Simulation summary

Crystal & System & Functional & Remark & Result \\
\hline
a-SiO2 surface, OH coverage 4.1 nm⁻² & reaction O-H* + O-GaEt2* → (O)2GaEt* + C2H6 (later ligand exchange; following O-H* + GaEt3 → O-GaEt2* + C2H6; the grafted Ga is bonded to one O and one OH of the surface), 1.45 nm² cell & transition-state theory on r2SCAN+rVV10 & this method missed its lab check on barriers; one patch of a glass that a learned potential made & lg(k/s⁻¹) at 100 °C -0.1; lg(k/s⁻¹) at 200 °C 2.6; lg(k/s⁻¹) at 300 °C 4.3; lg(k/s⁻¹) at 400 °C 5.5 \\
Cl/Si(001)-(2×1), Cl-covered everywhere but the reaction site & reaction SiHCl3(g) → SiHCl2* + Cl* (dissociative adsorption) at the two atoms of one dimer (bare Si and bare Si), 2.36 nm² cell & transition-state theory on HSE06-D3(BJ)//r2SCAN+rVV10 with a ωB97M-V cluster correction & r2SCAN+rVV10 missed its lab check on barriers & log10(k/s⁻¹) from the adsorbed state at 800 °C 10.2; log10(k/s⁻¹) from the adsorbed state at 1000 °C 10.5 \\
otherwise bare Si(001)-2×1 with a single-atomic-layer Ge termination & reaction SiH2Cl* → SiHCl* + H* (decomposition of an adsorbed fragment; the group's H moves to a surface Ge atom that is three or more bonds from its site, and its Si atom bonds to a surface Ge atom that is three or more bonds from its site) at the two atoms of one dimer (Ge-SiH2Cl and Ge-Cl), 2.36 nm² cell & transition-state theory on r2SCAN+rVV10 & this method missed its lab check on barriers; a lower path may exist; a state with two lone dangling bonds may have a lower, spin-polarized form & lg(k/s⁻¹) at 400 °C -4.6; lg(k/s⁻¹) at 600 °C -0.8; lg(k/s⁻¹) at 800 °C 1.6; lg(k/s⁻¹) at 1000 °C 3.2 \\